DFT results

compound  space group  system  functional  remark  EA [eV]  lab value
PbSb2Te4  R-3m  sheet, 2 layers  HSE  -  4.3  -
Si2Ge2H  -  sheet  HSE06@PBE  -  3.6  -
KSb2(0 1 0)  C2/m  6.3-Å-thick slab  PBE+D3(BJ)  -  2.4  -
ordered In0.2Ga0.4Al0.4As(0 1 0)  Cm  8.2-Å-thick slab  LAK  -  3.8  -
In2AlP3  P3m1  (11-20) surface, 4.1 Å film  GGA-PBEsol  -  3.7  -
PtSeS  -  atomically thin sheet  HSE03  -  4.4  -
Ta2O5(0 1 0)  Pmmn  13.1-Å-thick slab  GGA-PBE  -  4.4  Ta2O5 (phase not stated): electron affinity 3.3 eV
BN  P-6m2  atomically thin sheet, layer count 2  HSE  doubtful  0.9  BN (cubic, F-43m): electron affinity -0.3 eV
ordered Sr0.5Ca0.5CuSb(11-20)  P-3m1  9.0-Å-thick slab  GGA-PBEsol  -  3.0  -
tetragonal scheelite BiVO4(0 0 1)  -  5.8-Å-thick slab  LDA+U  -  4.5  -
Ga2AlSb3  C2221  (110) surface, 11.6 Å film  GGA-PBEsol  -  4.1  -
θ-Al2O3  C2/m  (001) surface, 10.9 Å film  GGA-PBEsol  -  3.9  Al2O3 (phase not stated): electron affinity 1 eV